Simulation summary

monoclinic Sc4Pd2In5 [P2/m] by r²SCAN => bulk elastic modulus 79 GPa
hexagonal Hf4AlC3 [P6_3/mmc] by r²SCAN => bulk elastic modulus 178 GPa
triclinic Ni2V4O9 [P1] by r2SCAN+U => bulk elastic modulus 204 GPa
orthorhombic Nb2Ni5 [Ibam] by r²SCAN => bulk elastic modulus 225 GPa
monoclinic AlV2O6 [P2_1] by r2SCAN+U => bulk elastic modulus 184 GPa
hexagonal V5Ge3C [P6_3/mcm] by r²SCAN => bulk elastic modulus 139 GPa
cubic CaFe3Ti4O12 [Im-3] by r2SCAN+U => bulk elastic modulus 217 GPa
trigonal AlSiSe3 [P-31m] by r²SCAN => bulk elastic modulus 27 GPa
monoclinic La5Os2O12 [C2/m] by r²SCAN => bulk elastic modulus 150 GPa
LaRh3Sb2 [C2/m] by r²SCAN => bulk elastic modulus 138 GPa
Zr6FeBi2 [P-62m] by r²SCAN => bulk elastic modulus 104 GPa
hexagonal CoAl6Ge2 [P-62m] by r2SCAN+rVV10 => bulk elastic modulus 97 GPa
monoclinic Ni3GeS4 [C2] by r²SCAN => bulk elastic modulus 83 GPa
trigonal Th2AsON [P3m1] by r²SCAN => bulk elastic modulus 135 GPa
ilmenite-type NaNbO3 by r²SCAN => bulk elastic modulus 87 GPa; vs expt.: NaNbO3 (Pbcm): bulk modulus = 157.5 GPa (298 K)
rhombohedral ZnIn4P4S [R3m] by r2SCAN+rVV10 => bulk elastic modulus 70 GPa
LaPdZnSi2 [I-4m2] by r²SCAN => bulk elastic modulus 113 GPa
CaSc4Ge3O13 [P63] by r²SCAN => bulk elastic modulus 108 GPa
tetragonal TiW2Si6 [I4/mmm] by r²SCAN => bulk elastic modulus 201 GPa
orthorhombic FeSbO4 [Cmmm] by r2SCAN+U => bulk elastic modulus 203 GPa
orthorhombic Fe3Ir5 [Cmmm] by r²SCAN => bulk elastic modulus 276 GPa
orthorhombic Ho3CrC3 [Cmcm] by r²SCAN => bulk elastic modulus 129 GPa
tetragonal EuGdAlO4 [I4mm] by r²SCAN => bulk elastic modulus 173 GPa
monoclinic K2Hf2S5 [C2/m] by r2SCAN+rVV10 => bulk elastic modulus 47 GPa
orthorhombic MgPd4Pt [Cmmm] by r²SCAN => bulk elastic modulus 171 GPa
TiNb4Mo3 [R-3m] by GGA-PBEsol => bulk elastic modulus 206 GPa
tetragonal AuInSe2 [I-42m] by r²SCAN => bulk elastic modulus 23 GPa
tetragonal Li2MgCdP2 [P-4m2] by r²SCAN => bulk elastic modulus 58 GPa
rhombohedral W7Mo [R-3m] by r²SCAN => bulk elastic modulus 315 GPa
orthorhombic TiNiSi [Pnma] by r²SCAN => bulk elastic modulus 187 GPa
monoclinic Ba2In2Bi3 [C2/m] by r²SCAN => bulk elastic modulus 29 GPa
MgCd3 [P63/mmc] by LDA => bulk elastic modulus 65 GPa; vs expt.: bulk modulus = 40.1 GPa (Voigt average from measured stiffnesses)